pyrite-type SiO₂ (space group Pa3̄, no. 205), gap: own, wavelength: 193, thickness: 500 by r2SCAN with independent particles and r2SCAN0's gap, where absorption reaches 1 per μm → photon energy at α = 1 × 10⁴ cm⁻¹ 8.28 eV